DFT results

Within DFT-HSE06, trigonal Pd<sub>2</sub>In<sub>3</sub> in P-3m1, no. 164 is found to have a computed band gap of 0.00 eV.
Within DFT-PBEsol, the (001) surface of ZrGa2Al3 in C2/c (15.6 Å film) is found to have a density of states within about 0.2 eV of the Fermi energy of 0.293 states/eV per atom.
the (110) tetragonal Y<sub>3</sub>Ru<sub>2</sub>Au surface in P4/mmm, no. 123 (12.0 Å thin film) was studied in DFT-HSE06 (remark: doubtful: it includes the strain energy of another functional's geometry), where its surface energy γ equals 1.50 J/m2.
the (110) cubic GdAu<sub>2</sub>In surface in Fm-3m, no. 225 (4.9 Å thin film) was studied in DFT-HSE06, where its net magnetic moment μ equals 1.83 μB per atom.